DFT results

PBEsol run on δ′-NbN (P63/mmc) finished: lowest zone-center optical phonon frequency (negative if imaginary) = 208.2 1/cm